DFT results

Calculations on tetragonal Zn2Li2AsP (P-4m2, no. 115) (1/1 SL) with HSE06@PBE yield a calculated energy gap of 1.57 eV. With LDA, we obtain for PbMgSeTe (R3m) (remark: without LO-TO splitting) a highest optical phonon frequency at Γ of 205 1/cm. Calculations on rhombohedral WVTaC2 (R3m, no. 160) with r²SCAN yield a DOS within ~0.2 eV of EF of 0.591 states/eV per atom, a G_Hill of 155.5 GPa, an isotropic Young's modulus in the Voigt–Reuss–Hill (VRH) scheme of 397.4 GPa, a C11 of 499.8 GPa, a C12 of 146.9 GPa and a C13 of 225.6 GPa. With PBE, we obtain for zinc-blende Si0.5Ge0.5 (+1% biaxial strain in (001), no Poisson relaxation) an effective mass of electrons of 0.28 m0. With WC, we obtain for rock-salt ScN (+2.25% biaxial strain in (001), no Poisson relaxation) a DOS within ~0.2 eV of EF of 0.025 states/eV per atom, a ΔE vs. the undeformed cell of 17.82 meV per atom and an average in-plane stress (σxx + σyy)/2 (tensile > 0) of 10.48 GPa. With PBEsol, we obtain for tetragonal Nb4CN2 (I4/mmm, no. 139) a bulk modulus B0 of 286 GPa. With PBEsol, we obtain for tetragonal Mo3Ti (P4/mmm, no. 123) a direction-averaged ρλ of 6.615 10⁻¹⁶ Ω m², a (ρλ)_ab of 6.209 10⁻¹⁶ Ω m², a c-axis resistivity–mean free path product of 7.608 10⁻¹⁶ Ω m², a Poisson's ratio (Voigt–Reuss–Hill average) of 0.321, a longitudinal sound speed in the polycrystalline material of 6.246 km s⁻¹ and a vt (polycrystal) of 3.211 km s⁻¹. Calculations on WMoC (I-4m2) with PBEsol yield a ρph(300 K) in the ab plane of 20.15 μΩ·cm, a phonon-limited electrical resistivity ρc at 300 K of 25.20 μΩ·cm, a λep of 0.457, an electron mean free path (EMFP) at 300 K of 5.883 nm and a lowest q = 0 optical phonon frequency ν_opt (minus sign if imaginary) of 131.9 1/cm. With PBE+rVV10L, we obtain for C15 V2Zr (Fd-3m, no. 227) a calculated energy gap of 0.00 eV. Experiment gives V2Zr (Fd-3m) a band gap of 0 eV (a metal, no gap). Calculations on tetragonal AlCuAg2 (I-4m2, no. 119) with r²SCAN yield a DOS within ~0.2 eV of EF of 0.299 states/eV per atom, a C11 of 120.7 GPa, a C12 of 136.3 GPa, a C13 of 104.3 GPa, a C33 of 157.5 GPa and a C44 of 54.65 GPa. With PBEsol, we obtain for tetragonal ordered AlP0.5Sb0.5 (P-4m2, no. 115) (+1.2% strain applied along the [110] axis) a mean atomic volume of 24.7 A^3/atom. Calculations on In2SeS (R3m) with rev-vdW-DF2 yield a lowest q = 0 optical phonon frequency ν_opt (minus sign if imaginary) of 41.95 1/cm, a mean phonon thermal conductivity κph at a temperature of 300 K of 7.542 W/(m·K), a κ_lat ⊥ c at 300 K of 10.53 W/(m·K), a c-axis lattice thermal conductivity at 300 K of 1.573 W/(m·K) and an average κL at 300 K (isotopically pure) of 7.632 W/(m·K). Calculations on cubic ReO3 (-2.25% [110] uniaxial strain, lateral dimensions fixed) with PBE yield a mean magnitude of the group velocity on the Fermi surface of 8.887 10⁵ m/s. Calculations on CoTe (P63/mmc) with vdW-DF-cx yield a mean atomic volume of 17.5 A^3/atom. Calculations on antifluorite Li2Te (at a pressure of 3 GPa) with mBJ yield a calculated minimum direct band gap of 4.620 eV. Calculations on hawleyite (CdS) (+3.6% strain applied along the [111] axis) with PBE+D4 yield a calculated energy gap of 0.98 eV. Experiment gives unstrained CdS (zincblende, F-43m) a band gap of 2.53 eV.